Calculated properties

Task: estimate the GGA-PBEsol result for the band of the Mo-N stretch of N bonded to two C and Mo (one mode per cell) at the reacting site after the step O-H* + Mo(NtBu)2(NMe2)2 → O-Mo(NtBu)2(NMe2)* + HNMe2 on (101)-oriented alpha-cristobalite SiO2 with 4.9 Q3 Si-OH surface sites per nm² (simulation cell of 1.6 nm²) (remark: not checked against measurements; the product may have lower forms; rough, from few k-points).
Answer: absolute IR intensity A per cell (E ∥ surface, both directions summed) 26 km/mol

Task: estimate the RPBE//r2SCAN+rVV10 result for the reaction O-H* + AlCl3 → O-AlCl2* + HCl (first ligand exchange) on OH-covered a-Ta2O5 with 4.7 OH nm⁻² (surface supercell of 1.27 nm²) (remark: not checked against measurements; one patch of a glass that a learned potential made; other bonds change too).
Answer: adsorption energy before reaction (negative if bound) -1.76 eV

Task: estimate the r²SCAN result for an isolated 5.38 nm thick (001) slab of ZrAl3 in I4/mmm (D0₂₃-type film of 37 atomic planes, Al termination on both sides, surface cut 2.14 Å above the first Al/Zr plane beneath, T = 300 K, I ∥ [110]) (remark: not checked against measurements).
Answer: ballistic conductance per unit width at E − EF = -0.2 eV 27.8 G₀/nm, ballistic conductance per unit width at E − EF = -0.1 eV 28.8 G₀/nm, ballistic conductance per unit width at E − EF = +0.1 eV 30.6 G₀/nm and ballistic conductance per unit width at E − EF = +0.2 eV 31.0 G₀/nm

Q: What does r²SCAN give for Pt on Ge's site at the 90° Shockley partial in Ge in Fd-3m (Burgers vector 1/6⟨112⟩, line along ⟨110⟩, glide plane (111), core structure: glide set, with the double-period reconstruction, one defect per 16.1 Å of line) (remark: this method missed its lab check in Si)?
A: The defect–dislocation binding energy at midgap EF, q = -2 at the core and q = 0 in the bulk, positive for attraction is 0.86 eV, the Eb to the dislocation (q = 0, Eb > 0 attractive) is 0.85 eV and the Eb to the dislocation (q = -1, Eb > 0 attractive) is 1.04 eV.

Task: estimate the CCSD(T)//ωB97X-D3(BJ) result for gaseous FeCp(NH2) (name: amido(cyclopentadienyl)iron) (remark: not checked against measurements; spin-contaminated; a structure keeps a stray imaginary mode).
Answer: adiabatic ionization energy (AIE) 7.37 eV

Task: estimate the rev-vdW-DF2 result for Ni/Si-terminated NiSi(010) with one Si atom 3.3 Å below the surface replaced by H (b < a < c, H at the edge of the vacancy, including the vacancy formation energy).
Answer: signed vertical distance of H above the clean slab's top atoms -3.39 Å, off-center displacement of H 0.95 Å, H–Ni nearest-neighbour distance 1.65 Å, net charge on hydrogen (Bader partitioning) -0.20 e and maximum host-atom displacement 0.19 Å

Task: estimate the r²SCAN result for a Zn atom (bonded to 4 O; 3.52 Å from the defect) at an O vacancy holding two H (charge +2; as one H on metal and a hydroxyl; the missing O was bonded to 1 In and 2 Zn; nearest metals Zn at 1.7 Å, In at 2.1 Å, Zn at 2.5 Å, In at 3.4 Å and In at 3.5 Å) in amorphous In-Zn mixed oxide with a molar In-to-Zn ratio of 2:1 (remark: such values missed their lab check; a learned potential made the glass; the sign means little, as η is near 1).
Answer: zinc-67 quadrupolar coupling C_Q -16.7 MHz and electric field gradient asymmetry parameter 1

Q: What does RPBE//rev-vdW-DF2 give for the reaction SiCHCH2* → CH2CH* + Si* on Al/Cu-terminated η2-CuAl(001) (axes b < c < a)?
A: The barrier height from the adsorbed reactant to the transition state is 0.53 eV.

Q: What does r²SCAN give for an O atom (neighbours Ga at 1.91 Å (which has 3 O), Ga at 1.98 Å (5 O), Zn at 2.03 Å (4 O), In at 2.29 Å (6 O); 2.97 Å from the defect) at an O vacancy (charge 0; the missing O was bonded to 1 In, 1 Ga and 1 Zn; nearest metals Ga at 1.6 Å, In at 1.6 Å, Zn at 2.0 Å, In at 3.3 Å and Zn at 3.4 Å) in amorphous 2:1:2 indium-gallium-zinc oxide (remark: such values missed their lab check; a learned potential made the glass)?
A: The NQCC C_Q for ¹⁷O is -1.84 MHz and the electric field gradient asymmetry parameter is 0.73.

Task: estimate the harmonic transition-state theory on optB88-vdW//rev-vdW-DF2 result for the BH3* → BH2* + H* step on an Ru(0001) slab with 3.1 Me-amd per nm² already adsorbed (1.59 nm² cell, Me-amd: N,N'-dimethylacetamidinate) (remark: the same calculation in rev-vdW-DF2 missed its lab check on clean surfaces' barriers).
Answer: log10 of the forward rate coefficient in s⁻¹ at 200 °C 11.8, log10 of the forward rate coefficient in s⁻¹ at 300 °C 12.1, log10 of the forward rate coefficient in s⁻¹ at 400 °C 12.3 and log₁₀(k_−1/s⁻¹), reverse step, per site with θ = 1 for each reacting adsorbate, T = 300 °C 11.4

Q: What does r2SCAN with semicore states give for an O atom (bonded to 2 In and 1 Zn at 1.92 to 2.09 Å) in amorphous 2:1:3 indium-gallium-zinc oxide (defect-free, melt-quenched sample 3) (remark: such values missed their lab check; a learned potential made the glass)?
A: The NQCC C_Q for ¹⁷O is 4.96 MHz.

Q: What does r2SCAN-D4/SMD//B3LYP-D4 give for the aqueous reaction Br2 + Al(OH)2(PH2)(H2O) → PH2Br + AlBr(OH)2(H2O) (undissociated molecules at 1 mol/L in pure water, no explicit solvent) (remark: checked against only a few measurements)?
A: The reaction Gibbs energy ΔrG at 25 °C is -243.1 kJ/mol.